{"formula": "Cd5PbS3Se3", "sg": "Cm, #8", "case": "neutral vacant cadmium site (site 3 of 5), 36-site supercell", "xc": "DFT-LDA", "remark": "doubtful: the moment doesn't fit the electron count, so bands are partly filled on this k-mesh", "total magnetization of the cell [Bohr magnetons]": 1.516, "highest spin moment of any atom [Bohr magnetons]": 0.263}